amorphous SiO2 with 4.1 OH per nm², etch step (*O)3Si(OH) + HF(g) + NH3(g) → (*O)3SiF + H2O(g) + NH3(g) (HF replacing OH, with NH3 as the proton's relay), at a site where one Si atom starts bonded to O at 1.60, O at 1.63, O at 1.64, O at 1.64 Å, 1.45 nm² cell | r2SCAN+rVV10 (remark: this method missed its lab check on barriers; a higher saddle may lie on the way; one patch of a glass that a learned potential made; one site of one small amorphous model; the surface is metastable, as it has a lower form) | activation energy from the adsorbed state: 0.90 eV | ETS relative to the separated reactants: -0.94 eV | ETS − E_intermediate for the reverse step: 0.35 eV | effective barrier including desorption, defined as the largest rise from any state to a later state: 1.57 eV
dimerized Si(100)-(2×1) surface saturated with one H atom per dimer atom, reaction Si-H* + butanal → Si-(butanal·H)*, 1.18 nm² periodic slab model | ωB97M-V//r2SCAN+rVV10 (remark: r2SCAN+rVV10 missed its lab check on barriers) | activation barrier from the adsorbed state: 1.31 eV | apparent activation energy relative to the separated reactants: 0.87 eV
β-Si₃N₄(0001) surface with 6.0 NH₂ groups and 6.0 NH groups per nm², etch step (*N)2(*NH)HfF + H2O(g) → (*N)2HfF(OH)···*NH2 (H2O adding across the Hf-N back bond (to *NH); Hf in place of the reacting Si atom; the site also has a dative bond to *NH), lateral cell size: 1.50 nm² | r2SCAN+rVV10 (remark: this method missed its lab check on barriers) | activation energy from the adsorbed state: 0.47 eV | ETS (relative to separated reactants): -0.35 eV | back-reaction barrier: 0.77 eV
bare Mo(110), reaction CF3C2H4SH → C3H4F3S* + H* (by S-H scission), 1.12 nm² cell | RPBE//r2SCAN+rVV10 (remark: r2SCAN+rVV10 missed its lab check on barriers) | activation barrier from the adsorbed state: 0.14 eV | apparent activation energy relative to the separated reactants: -0.60 eV
bare monoclinic HfO2(-111), etch step *Hf + *OH + HBr(g) → *Hf-Br + H2O(g) (HBr turning OH into H2O; once the site has reacted with 1 HBr), 1.31 nm² cell | HSE06-D3(BJ)//r2SCAN+rVV10 (remark: not checked against measurements) | activation energy from the adsorbed state: 0.13 eV | ETS relative to the separated reactants: -0.41 eV | reverse barrier height referenced to the adsorbed products: 0.58 eV
H/Si₀.₅Ge₀.₅(100)-(2×1) at a coverage of one H on each dimer atom, etch step (*Si)SiF3 + HF(g) → *SiH + SiF4(g) (HF breaking the last Si-Si back bond; once the site has reacted with 2 HF), reactant geometry at the Si center: r(Si-F) = 1.58, 1.59, 1.59 Å, r(Si-Si) = 2.33 Å, the 2.33 Å bond dissociates, in-plane cell area 1.22 nm² | HSE06-D3(BJ)//r2SCAN+rVV10 with a ωB97M-V cluster correction (remark: r2SCAN+rVV10 missed its lab check on barriers; one random arrangement of the alloy) | activation energy from the adsorbed state: 1.63 eV | ETS (relative to separated reactants): 1.41 eV
a-Al₂O₃ with a surface OH coverage of 7.2 per nm², reaction Hf(OtBu)4 → Hf(OtBu)3* + OtBu* (Hf(OtBu)4 = tetrakis(tert-butoxo)hafnium), 2.22 nm² periodic slab model | optB88-vdW//r2SCAN+rVV10 (remark: r2SCAN+rVV10 missed its lab check on barriers; includes a surface proton's move; one patch of a glass that a learned potential made; the saddle may be that of another motion; the slab has a lower form) | activation barrier from the adsorbed state: 0.93 eV
pristine Cu(111), reaction Ru(chd)(CO)3 → Ru(chd)(CO)2* + CO* (Ru(chd)(CO)3 = tricarbonyl(1,3-cyclohexadiene)ruthenium), 0.88 nm² periodic slab model | RPBE//r2SCAN+rVV10 (remark: r2SCAN+rVV10 missed its lab check on barriers; a lower, reacted state exists) | activation barrier from the adsorbed state: 0.26 eV
H-covered AlN(0001)-2×2 with N adatoms, reaction H* + H* → H2(g) (recombinative desorption) at an adatom and the nearest rest atom (N-H and Al-H), computational cell spanning 1.00 nm^2 | RPBE//r2SCAN+rVV10 (remark: r2SCAN+rVV10 missed its lab check on barriers) | Ea: 2.81 eV | reverse activation barrier Ea,r with respect to the adsorbed products: 0.21 eV
GaN(101̄0) with Ga-NH₂ and N-H surface groups, one on each top Ga and N atom, reaction N-H* + Hf(NMe2)4 → N-Hf(NMe2)3* + HNMe2 (first ligand exchange), 0.99 nm² simulation cell | HSE06-D3(BJ)//r2SCAN+rVV10 (remark: r2SCAN+rVV10 missed its lab check on barriers) | activation energy from the adsorbed state: 0.65 eV | TS energy vs. separated reactants: -0.58 eV | Eb,rev referenced to the adsorbed products: 0.55 eV | energetic span of the reaction path, desorption included (largest rise from any state to a later one): 0.65 eV
a-Ta₂O₅ with a surface OH coverage of 4.7 per nm², reaction O-H* + Ru(C6H6)(chd) → O-Ru(chd)(C6H6·H)* (Ru(C6H6)(chd) = (benzene)(1,3-cyclohexadiene)ruthenium), 1.27 nm² periodic slab model | HSE06-D3(BJ)//r2SCAN+rVV10 (remark: r2SCAN+rVV10 missed its lab check on barriers; a lower path may exist; one patch of a glass that a learned potential made; the slab has a lower form) | activation barrier from the adsorbed state: 1.66 eV | apparent activation energy relative to the separated reactants: 0.17 eV
BPSG with an atomic ratio B:P:Si = 3:2:14 (modeled as Si₂₈B₆P₄O₇₅), reaction P=O + NH3 → P(NH2)-OH of one molecule with one P=O bond, one typical 1.45 Å bond, attacked P center with r_P–O = 1.45/1.56/1.56/1.58 Å, O of P=O coordinated by 1 P | rev-vdW-DF2 on r2SCAN+rVV10 geometries (remark: barely checked against measurements; the glass is a bond-switching model; other bonds change too; probably about 0.2 eV too low, to judge by coupled cluster on molecules; includes the molecule's move from another atom, where it may react more easily) | Ea (from the molecule's lowest state next to the bond): 1.31 eV